[r2SCAN+rVV10] adsorbate-free amorphous HfO₂, etch step *HfF + HF(g) → *HfF-F + H (on 1 O), where F is shared with Hf (HF splitting its H-F bond; once the site has reacted with 1 HF), 1.19 nm² supercell (remark: one patch of a glass that a learned potential made): Bader charge on the reacting O atom in the transition state = -1.35 e, Bader charge on the reacting Hf atom in the transition state = 2.74 e, Bader charge on the reacting F atom in the transition state = -0.77 e, Bader charge on the reacting H atom in the transition state = 0.66 e
[r2SCAN+rVV10] low-cristobalite SiO₂(101) carrying 4.9 single silanol (≡Si–OH) sites per nm², etch step (*O)3SiF + HF(g) → (*O)2SiF2 + *OH (HF breaking the Si-O back bond; biaxially strained by -4%), cell area 1.50 nm² (remark: charges from the smooth valence density): Bader charge on the reacting O in the TS = -1.57 e, Bader charge on the reacting Si in the TS = 3.27 e, Bader charge on the reacting F in the TS = -0.80 e, Bader charge on the reacting H in the TS = 0.70 e